With HSEsol+SOC, we obtain for In₂La₃ (Immm, #71) a computed bandgap of 0.00 eV.
With DFT (LDA), we obtain for L12 Cu₃Al (Pm3̄m, #221) (at 3 GPa) a lowest optical-branch frequency at the BZ center (negative for an imaginary mode) of 173.9 1/cm.
With hybrid DFT (HSE06), we obtain for SrGeF₆ (R3̄, #148) a computed bandgap of 8.73 eV.
With vdW-DF-cx, we obtain for CdLi₂SiSe₄ (I4̄, #82) (remark: without LO-TO splitting) a highest-frequency Γ mode without LO–TO splitting of 415 1/cm.
Calculations on ordered PbS₀.₄Se₀.₆ (I4/mmm, #139) with DFT (PBEsol) yield a shear modulus (VRH average) of 31.04 GPa, an aggregate Young's modulus Y (VRH) of 78.59 GPa, a second-order elastic constant C11 of 95.62 GPa, a second-order elastic constant C12 of 58.70 GPa and a second-order elastic constant C13 of 13.25 GPa.
With hybrid DFT (HSE06), we obtain for CdCaCs₂Br₆ (Fm3̄m, #225) a computed lowest direct bandgap of 4.017 eV.
Calculations on SnIn₃Au₂ (P4̄m2, #115) with PET-OMat-S (machine-learned potential) yield a second-order elastic constant C44 of 16.20 GPa, a ν_VRH of 0.349, a polycrystalline longitudinal elastic wave velocity vl of 2.641 km s⁻¹, a transverse elastic wave velocity in the polycrystal of 1.272 km s⁻¹ and a ΘD (elastic) of 145.3 K.
With MS1, we obtain for Ga₄MgSr (P6/mmm, #191) an atomic volume of 21.5 Å^3/atom.
Calculations on Mg₂SrN₂ (P3̄m1, #164) (-1.5% uniaxial strain along [1-100]) with DFT (PBEsol) yield an atomic volume of 14.1 Å^3/atom.
With AM05, we obtain for ordered AgBr₀.₅Cl₀.₅ (Cmmm, #65) (remark: doubtful: it includes the strain energy of another functional's geometry) an energy of mixing ΔE_mix (reference states: AgCl and AgBr, both in space group P42/mnm) of 0.538 meV/atom.
Calculations on CuTi₃N₂ (P6₃/mmc, #194) (on the lattice of Ti3ZnN2) with DFT (PBEsol) yield a density of electronic states g(E) within roughly 0.4 eV on either side of the Fermi level of 0.649 states/eV per atom.
Calculations on TaKF₆ (R3̄m, #166) with DFT (r2SCAN) yield a mean high-frequency relative permittivity of 2.089, a polarization-averaged long-wavelength refractive index of 1.445 and a Δn (ne − no) of 0.016.
Calculations on Zr2Co2Ag (Immm) with PET-OMat-S (machine-learned potential) yield an atomic volume of 16.6 Å^3/atom.
Calculations on Al₄NbY (F4̄3m, #216) with DFT (r2SCAN) yield an atomic volume of 17.8 Å^3/atom.
With WC, we obtain for orthorhombic OsB₂ (-2% biaxial strain in the (001) plane) a density of electronic states g(E) within roughly 0.2 eV on either side of the Fermi level of 0.195 states/eV per atom.
Calculations on AgPdZrMg (F4̄3m, #216) with TPSS (remark: doubtful: it includes the strain energy of another functional's geometry) yield an E_form of -0.38 eV/atom.
Calculations on Al₃NiPt₂ (R3m, #160) (+1% biaxial strain in the (11-20) plane) with DFT (PBEsol) yield a computed bandgap of 0.00 eV.
With MACE-MPA-0 (machine-learned potential), we obtain for Mg4MnRu3Al4 (Immm) a transverse elastic wave velocity in the polycrystal of 3.208 km s⁻¹ and a ΘD (elastic) of 400.6 K.
Calculations on Cu2GaZn3 (P-4m2) (on the lattice of Cu2GaAl3) with DFT (PBEsol) yield a product of resistivity and electron mean free path along the c direction of 7.905 10⁻¹⁶ Ω m².
Calculations on V₂ScN (Cmmm, #65) with DFT (PBEsol) yield a computed bandgap of 0.00 eV.
With DFT (PBEsol), we obtain for Pt₃YP (I4mm, #107) an electron-phonon resistivity at 300 K of 21.7 μΩ-cm.
With SOGGA, we obtain for MoZrTi₆C₄ (R3m, #160) an atomic volume of 13.2 Å^3/atom.
With LAK, we obtain for NiAgP (F4̄3m, #216) an E_form of 0.17 eV/atom.
With MACE-MPA-0 (machine-learned potential), we obtain for ZrInTe (P4/nmm, #129) (remark: doubtful: it relaxed to a cell whose proportions differ from the given one's by over 8%) an atomic volume of 28.3 Å^3/atom.